amorphous multicomponent oxide with In, Ga and Zn cations in a mole ratio of 3:1:2, Ga atom (bonded to 5 O at 1.80 to 1.99 Å), defect-free, quenched sample 6 / r2SCAN meta-GGA (remark: such values missed their lab check; a learned potential made the glass) / NQCC C_Q for Ga-71 -6.5 MHz / asymmetry parameter η of the electric field gradient tensor 0.72
clean Ru(0001), MoO2Cl2 adsorbed on a full inhibitor layer of acetylacetone (enol) (bound by Hacac → C5H7O2* + ½ H2; 2.5 per nm²), less one molecule per cell,, 1.57 nm² cell / rev-vdW-DF2//r²SCAN+rVV10 (remark: not checked against measurements) / E_ads of the molecule (negative = bound) -2.23 eV
the reaction CH2C(C)O* → CHC(C)O* + H* on Mo(110) / harmonic transition-state theory on RPBE//rev-vdW-DF2 / log10 of the forward rate coefficient in s⁻¹ at 200 °C 2.5 / log10 of the forward rate coefficient in s⁻¹ at 300 °C 4.4 / log10 of the forward rate coefficient in s⁻¹ at 400 °C 5.7 / log10 of the reverse rate coefficient in s⁻¹ per surface site at 300 °C, for unit coverages of the reacting species 4.9
SiI* dissociation to I* + Si* over Si-terminated TaSi2(10-12) / harmonic transition-state theory on r²SCAN+rVV10//rev-vdW-DF2 (remark: the same calculation in rev-vdW-DF2 missed its lab check on barriers; the surface itself rearranges; the saddle is mainly another motion than the bond's breaking) / log10 of the reverse rate coefficient in s⁻¹ per surface site at 300 °C, for unit coverages of the reacting species 5.3
sp²-bonded a-BN, reaction B-N + H2 → B-H + H-N of one molecule with one B-N bond, at one 1.45 Å bond picked as typical, with the attacked B bonded to 3 N, and the leaving N to 3 B at angles of 116° and 130° to the bond, at the transition state / r²SCAN+rVV10 (remark: the glass is a bond-switching model; the attacked bond doesn't fully break) / atoms-in-molecules (AIM) charge on the B undergoing attack 2.23 e / AIM charge on the departing nitrogen atom -2.13 e / AIM charge on the attacking hydrogen atom from the reactant molecule -0.48 e / transferred-H Bader charge 0.34 e
amorphous Ta2O5 surface at a coverage of 4.7 OH per nm², surface O atom (bonded to H and Ta, and to Al of the adsorbate; 2.2 Å below the adsorbate-free surface's top heavy atom) beside the adsorbed product of the step O-H* + AlMe3 → O-AlMe2* + CH4, coverage 0.79 per nm² / r²SCAN ΔSCF on r²SCAN+rVV10 geometries (remark: its lab check passed, but had no case like this; one small patch, and a learned potential made the glass; the surface is metastable, as it has a lower form; the product may have lower forms) / O 1s XPS binding energy referred to the vacuum level of the surface before adsorption and calibrated to a single measured peak 536.60 eV / O 1s core-level shift with respect to the substrate line 1.37 eV / O 1s BE shift from the substrate line (initial-state part only) 0.03 eV / final-state (screening) contribution to the O 1s binding energy shift from the substrate line 1.34 eV
SiO2 on the polar faces of 4H-SiC (model 4), C atom (bonded to 1 H at 1.09 Å and 3 C at 1.64 Å; 0.9 Å into the 4H-SiC from the interface at the Si face (0001) of 4H-SiC) in a stack / PBEsol ΔSCF on HSE06 geometries (remark: atoms' shifts narrowly missed their lab check; one small model of the interface) / C 1s chemical shift from the average binding energy in the bulk-like region of the 4H-SiC 2.57 eV / C 1s ΔBE (initial state only, vs. 4H-SiC interior average) 2.16 eV / electronic relaxation contribution to the C 1s BE shift from the average over interior carbon atoms of the 4H-SiC 0.41 eV
gas-phase reaction AlH2(EtCp) → AlH(EtCp) + H / a collision-limit estimate on PBE0-D3(BJ) with Lindemann falloff (remark: not checked against measurements) / log10 of the upper limit to the rate constant in s⁻¹ at 300 °C in 100 Pa of N2 -12.2
wz-AlN:Zn,Sn with 12.5% Zn and 12.5% Sn as percentages of all cation sites, stress-free, one quasi-random Al36Zn6Sn6N48 cell, single domain / r2SCAN meta-GGA (remark: the same calculation in r2SCAN+rVV10 missed its lab check) / piezoelectric charge coefficient (d33) 5.5 pm/V / piezoelectric charge coefficient (d31) -2.4 pm/V / piezoelectric charge coefficient (d15) -3.4 pm/V / clamped-film piezoelectric coefficient d33,f along c 4.08 pm/V
sphalerite (zinc(II) sulfide), H interstitial adjacent to a Zn-site vacancy, in its lowest form at each charge / DD-r²SCAN (remark: not checked against measurements) / minimum eigenvalue of the elastic dipole tensor P(q = -1), electron chemical potential at the VBM (positive for a defect that expands the host) -3.7 eV / intermediate principal component of the defect elastic dipole in charge state -1, Fermi energy at the valence-band maximum, positive for a defect that expands the host -1.6 eV / largest principal value of the elastic dipole tensor in charge state -1 with the Fermi level at the VBM (positive for lattice expansion) -1.6 eV
wolfram (space group No. 223), diffusion of interstitial H, no tunneling, under 1 bar of H2, as if the solution stayed dilute and no compound formed / PBEsol + harmonic transition-state theory on rescaled r²SCAN geometries and vibrations (remark: the same calculation in r2SCAN missed its lab check on activation energies) / log10 permeability in atoms/(m·s) at 100 °C 9.6 / log10 permeability in atoms/(m·s) at 400 °C 13.8 / log10 permeability in atoms/(m·s) at 800 °C 15.8
low-density amorphous InGaZnO4 (5.24 g/cm³), O atom (bonded to 2 Ga and 1 Zn; to 1 In and 2 Ga without the defect; 1.95 Å from the defect) at an O vacancy (charge +2; the missing O was bonded to 2 Ga and 1 Zn; nearest metals Zn at 1.7 Å, Ga at 2.6 Å, Ga at 2.8 Å, Ga at 3.6 Å and Ga at 3.7 Å) / LAK on r²SCAN geometries (remark: such values missed their lab check; a learned potential made the glass; includes a lasting rearrangement of the glass) / oxygen-17 quadrupolar coupling C_Q 5.65 MHz